DFT results

| formula | case | method | remark | result |
|---|---|---|---|---|
| proton bound to O at the 180° domain wall on (100) in tetragonal BaTiO3 | epitaxially strained to SrTiO$_{3}$ (a and b fixed), charge state q = +1, defect at fractional coordinates (0, 0.5, 0.5) of the non-polar parent cell, one defect per 65 Å² of wall, planar wall motion | r2SCAN on r2SCAN+rVV10 geometries | not checked against measurements; uncorrected for its images' field, which can attract the wall | energy barrier for the domain wall to step through the defect in the easier direction 0.311 eV; energy barrier for the DW to step through the point defect, hard direction of motion 0.323 eV; highest overall energy barrier for domain-wall motion past the defect in the easier direction 0.324 eV; largest overall uphill energy for the domain wall to get past the defect, harder of the two directions 0.327 eV |
| a Ru vacancy in a stack of amorphous Al2O3 between Ru(0001) electrodes | in the electrode's outer plane at interface 1, at a site bonded to 1 O + 9 Ru, 10.5×10¹³ per cm² | LAK | one site in one model; includes a wider rearrangement of the stack; far spins add noise; not checked against measurements | formation energy at the electrode's Fermi level (against hcp Ru) 1.13 eV |
| adsorbed CH$_{3}$N(C)CH$_{3}$ on Co(0001) | - | rev-vdW-DF2 | this method missed its lab check | formation energy referenced to gas-phase CH$_{4}$, NH$_{3}$ and H$_{2}$ 2.36 eV |
| elementary step SiClN(C(CH$_{3}$)(NCH$_{3}$))(CH$_{3}$)* → SiCl* + Me-amd* over Si-terminated IrSi(011) in the b < a < c setting | Me-amd: N,N'-dimethylacetamidinate | harmonic transition-state theory on rev-vdW-DF2 | this method missed its lab check on barriers | decadic logarithm of the forward rate coefficient in s⁻¹ at 200 °C 2.4; decadic logarithm of the forward rate coefficient in s⁻¹ at 300 °C 4.1; decadic logarithm of the forward rate coefficient in s⁻¹ at 400 °C 5.3; base-10 logarithm of the per-site reverse rate constant in s⁻¹ at 300 °C and unit coverages 8.0 |
| low-density amorphous InGaZnO$_{4}$ (4.75 g/cm³) | O atom (neighbours Ga at 1.84 Å (which has 4 O), Ga at 1.90 Å (4 O), In at 2.11 Å (4 O); 2.3 Å from the defect) at an O vacancy (charge +2; the missing O was bonded to 1 In and 2 Ga; nearest metals In at 2.5 Å, Ga at 2.6 Å, Ga at 2.8 Å, Zn at 3.3 Å and Zn at 3.3 Å) | LAK ΔSCF on r2SCAN geometries | not checked against measurements; a learned potential made the glass; without the cell's charged background, about 0.2 eV higher per unit of positive charge | E$_{B}$(O 1s) − ⟨E$_{B}$(O 1s, defect-free film)⟩ 0.79 eV |
| clean Ru(0001) surface | reaction Ru(EtCp)2 → C14H17Ru* + H* (by C-H scission; Ru(EtCp)2 = bis(ethylcyclopentadienyl)ruthenium) at a full inhibitor layer of iodoethane (bound by EtI → C2H4* + I* + ½ H2; 2.5 per nm²), less one molecule per cell,, 1.57 nm² periodic slab model | optB88-vdW//r2SCAN+rVV10 | not checked against measurements | apparent activation energy relative to the separated reactants -0.83 eV; activation barrier from the adsorbed state 0.28 eV; shift of the transition-state energy by the inhibitor, inhibited less uninhibited surface, each at its best site 0.85 eV; E(adsorbed products) − E(separated reactants) -1.58 eV |
| V_Si near the interface of a pseudomorphic Si$_{0.75}$Ge$_{0.25}$ epilayer on Si(001) | 7.6 Å into the Si0.75Ge0.25 from interface 1, at a site bonded to 1 Ge + 3 Si, Fermi level at the VBM of Si0.75Ge0.25, against Si | HISS | one site in one model; not checked against measurements | E$_{form}$(q = +2) 4.37 eV; E$_{form}$(q = +1) 4.24 eV; E$_{form}$(q = 0) 4.36 eV; E$_{form}$(q = -1) 5.10 eV; E$_{form}$(q = -2) 6.15 eV |
| bare GaN(10-10) | surface N atom (bonded to 3 Ga, and to Hf of the adsorbate; 0.1 Å above the adsorbate-free surface's top heavy atom; one of 2 alike) beside the adsorbed product of the step HfCl4 → HfCl3* + Cl*, coverage 1.01 per nm² | PBEsol ΔSCF on r2SCAN+rVV10 geometries | its lab check passed, but had no case like this; the product may have lower forms | N 1s binding energy (referenced to the vacuum level of the adsorbate-free surface, calibrated to one measured line) 402.03 eV; E$_{B}$(N 1s) − E$_{B}$(substrate N 1s) -0.05 eV |